| compound | space group | theory | remark | net magnetization [μ_B/atom] |
|---|---|---|---|---|
| monoclinic Ca2Ge3O8 | C2/m | GGA-PBEsol | - | 0.00 |
| double perovskite Ba2NiO6W | - | r2SCAN+rVV10 | - | 0.00 |
| hexagonal Mo3RbTe3 | P63/m | r2SCAN+rVV10 | - | 0.00 |
| cubic BaPb15Se16 | Im-3m | r2SCAN+rVV10 | - | 0.00 |
| W18O49 | P2/m | r2SCAN meta-GGA | - | 0.00 |
| monoclinic GaNbO3 | C2/m | HSE06 hybrid DFT | - | 0.00 |
| Sc2S3 | Fddd | r2SCAN+rVV10 | - | 0.00 |
| triclinic Al4AsCu8In4Te15 | P1 | HSEsol | - | 0.00 |
| AgHg2BSe4 | I-4 | r2SCAN+rVV10 | - | 0.00 |
| tetragonal GaIr2Ta | P4/mmm | r2SCAN meta-GGA | - | 0.00 |
| trigonal Ba9Ca17O27V | P3m1 | r2SCAN0 | the magnetic order is undecided | 0.06 |
| tetragonal ClKMoO5P | P4/nmm | r2SCAN+U | - | 0.00 |